Compound & Space group & Theory & Remark & Result \\
\hline
Cu2GaAlSe3S & P1 & DFT-r2SCAN & - & hole conductivity effective mass (directional harmonic mean) 0.411 m₀; highest zone-center phonon frequency of the computed cell 410.1 1/cm; ΔH_mix relative to Cu2GaAlSe4 (I-4) and Cu2GaAlS4 (I-4) 4.128 meV atom⁻¹ \\
ordered GaAlTe1.5S1.5 & Cm & SCAN+rVV10 & doubtful & hole conductivity effective mass (directional harmonic mean) 0.486 m₀ \\
MgTiF6 & Fm-3m & AM05 & doubtful & hole conductivity effective mass (directional harmonic mean) 3.141 m₀ \\
ordered Rb0.5K0.5AgSe & P-3m1 & DFT (LDA) & doubtful: the gap is so narrow that the bands may be inverted & hole conductivity effective mass (directional harmonic mean) 0.084 m₀ \\
CaGeF6 & Fm-3m & DFT-r2SCAN & doubtful & hole conductivity effective mass (directional harmonic mean) 4.608 m₀ \\
Li2Sr2BrCl5 & P1 & r2SCAN+rVV10 & doubtful & hole conductivity effective mass (directional harmonic mean) 1.484 m₀ \\
LaScInN3 & P2/m & DFT-r2SCAN & - & hole conductivity effective mass (directional harmonic mean) 0.578 m₀ \\
Cu2CrAlO4 & C2/m & DFT-PBEsol & doubtful & hole conductivity effective mass (directional harmonic mean) 2.972 m₀ \\
ordered Si1.5Ge0.5C3 & Cm & DFT-r2SCAN & - & hole conductivity effective mass (directional harmonic mean) 0.366 m₀; highest zone-center phonon frequency of the computed cell 967.4 1/cm \\
Sc3InO6 & P-3m1 & mTASK & - & hole conductivity effective mass (directional harmonic mean) 0.926 m₀ \\
HfPt2Se5Te & Cm & optB86b-vdW & - & hole conductivity effective mass (directional harmonic mean) 0.696 m₀ \\
CdY2SiO6 & R-3 & EV93 & doubtful & hole conductivity effective mass (directional harmonic mean) 2.319 m₀ \\